Calculated properties

Si(001)/SiO2 interface, model 3, Si dangling bond (backed by three Si, a centre of the Pb family) near the interface, 0.9 Å into the Si from interface 1, total charge 0, reaction: Si-H + H2O → Si-OH + H2
functional: HSE06 + transition-state theory with a kT/h prefactor
remark: one path at one site in one model; not checked against measurements
log10 of the reverse-reaction rate per second with zero-point vibrational energy correction, 125 °C: -9.1
log10 of the reverse-reaction rate per second with zero-point vibrational energy correction, 400 °C: 0.1

oxidation of the Ge–S bond in the GeS2 cluster model GeH2(OH)-SGeH3 by H2O2 in aqueous solution, extra explicit H2O: 3, etchant: 1 mol/L, path: alternative to lowest found, mechanism: multistep oxidation
functional: ωB97M-V/SMD//B3LYP-D4
remark: this method missed its lab check; probably too high, as this functional overestimates saddles with a long O-O bond
Gibbs energy of activation at 25 °C taken as the largest increase from the reactants or any preceding minimum: 160.3 kJ mol⁻¹